BEEF-vdW run on XA-type Fe2CoSi finished: electronic density of states near the Fermi level (within about 0.2 eV) = 0.409 states/eV per atom, Fermi-surface average of v_F = 4.065 10⁵ m/s, spin polarisation near the Fermi level = 44.52 %, maximum atom-resolved spin moment = 2.651 Bohr magnetons
r²SCAN run on Ga8P7As [No. 156] (remark: without LO-TO splitting) finished: maximum zone-center phonon frequency (no LO-TO splitting) = 391 cm⁻¹